Task: estimate the transition-state theory with Eckart tunneling on PBE0-D3(BJ)//ωB97X-D3(BJ) result for the gas-phase protolysis WH2Cp2 + HI → WHCp2I + H2 (remark: the same calculation in ωB97M-V missed its lab check on rates).
Answer: log10 rate constant (cm3 molecule-1 s-1, 100 °C, high-P limit) -24.4, log10 rate constant (cm3 molecule-1 s-1, 200 °C, high-P limit) -22.0, log10 rate constant (cm3 molecule-1 s-1, 300 °C, high-P limit) -20.3 and log10 rate constant (cm3 molecule-1 s-1, 400 °C, high-P limit) -19.2

Q: What does ωB97M-V//ωB97X-D3(BJ) give for the gas-phase dissociation AlMe2F → AlMeF + CH3 (remark: not checked against measurements)?
A: The bond dissociation energy (BDE) at 0 K is 3.65 eV.

Task: estimate the RPBE + transition-state theory with a kT/h prefactor result for a Si dangling bond backed by two Si and one O near the SiO$_2$/Si$_{0.75}$Ge$_{0.25}$(001) interface, with the Si$_{0.75}$Ge$_{0.25}$ strained to Si (0.7 Å into the Si0.75Ge0.25 from interface 2, total charge 0, reaction: Si-H + H′2 → Si-H′ + HH′) (remark: one path at one site in one model; the products have a lower arrangement; the same calculation in HSE06 missed its lab check).
Answer: log10 of the ZPE-corrected reverse rate constant in s⁻¹ at 125 °C -3.4 and log10 of the ZPE-corrected reverse rate constant in s⁻¹ at 400 °C 3.5

Q: What does harmonic transition-state theory on rev-vdW-DF2 give for the dissociation step HCp(ad) → Cp(ad) + H(ad) on the Al/Rh termination of RhAl(110) (remark: this method missed its lab check on barriers)?
A: The lg(k$_{fwd}$/s⁻¹) at 200 °C is 5.1, the lg(k$_{fwd}$/s⁻¹) at 300 °C is 6.5, the lg(k$_{fwd}$/s⁻¹) at 400 °C is 7.6, the log10 of the reverse reaction rate per site in s⁻¹ at unit coverages and 300 °C is 4.8 and the log10 of the reactive sticking coefficient at 300 °C is 0.0.